{"compound": "H-covered Si(001)-2×1 with unrebonded SB steps", "system": "reaction H* + H* → H2(g) (recombinative desorption) at two neighbouring atoms of a step's edge (Si-H and Ge-H), 4.73 nm² cell", "method": "transition-state theory on HSE06-D3(BJ)//r2SCAN+rVV10", "remark": "r2SCAN+rVV10 missed its lab check on barriers; a spin crossing wasn't calculated; a state with two lone dangling bonds may have a lower, spin-polarized form", "common logarithm of the reaction rate constant over the barrier (s⁻¹) at T = 400 °C": -2.2, "common logarithm of the reaction rate constant over the barrier (s⁻¹) at T = 600 °C": 1.6, "common logarithm of the reaction rate constant over the barrier (s⁻¹) at T = 800 °C": 4.0, "common logarithm of the reaction rate constant over the barrier (s⁻¹) at T = 1000 °C": 5.7}